Q: What does CCSD(T)//ωB97X-D3(BJ) give for the gas-phase dissociation Si(nBu)F3 → SiF3 + nBu (remark: not checked against measurements)?
A: The bond strength (BDE, 0 K) is 4.24 eV.

Q: What does ωB97M-V//ωB97X-D3(BJ) give for the gas-phase dissociation Cu(nacnac)(CNMe) → Cu(CNMe) + nacnac (CNMe: methyl isocyanide, nacnac: N,N'-dimethyl-2,4-pentanediiminato) (remark: not checked against measurements)?
A: The bond strength (BDE, 0 K) is 4.21 eV.

Q: What does B2GP-PLYP-D3(BJ)//ωB97X-D3(BJ) give for the gas-phase dissociation InCl2(hfac) → InCl(hfac) + Cl (hfac: hexafluoroacetylacetonato) (remark: not checked against measurements)?
A: The bond strength (BDE, 0 K) is 3.82 eV.

Task: estimate the B2GP-PLYP-D3(BJ)//ωB97X-D3(BJ) result for the gas-phase dissociation TaCl4(Me-amd) → TaCl4 + Me-amd (Me-amd: N,N'-dimethylacetamidinato) (remark: not checked against measurements).
Answer: bond strength (BDE, 0 K) 4.43 eV

Task: estimate the ωB97M-V//ωB97X-D3(BJ) result for the gas-phase dissociation SbH2(NEt2) → SbH2 + NEt2 (remark: not checked against measurements).
Answer: bond strength (BDE, 0 K) 1.96 eV

Q: What does B2GP-PLYP-D3(BJ)//ωB97X-D3(BJ) give for the gas-phase dissociation Te(NH2)(NEt2) → Te(NEt2) + NH2 (remark: not checked against measurements)?
A: The bond strength (BDE, 0 K) is 2.11 eV.

Q: What does B2GP-PLYP-D3(BJ)//ωB97X-D3(BJ) give for the gas-phase dissociation Pt(CO)2(NMe3) → Pt(CO)(NMe3) + CO (remark: not checked against measurements)?
A: The bond strength (BDE, 0 K) is 0.67 eV.

Task: estimate the r²SCAN-D4//ωB97X-D3(BJ) result for the gas-phase dissociation CrO2(OiPr)2 → CrO2(OiPr) + OiPr (remark: not checked against measurements; the double hybrid and the other functionals disagree).
Answer: bond strength (BDE, 0 K) 3.47 eV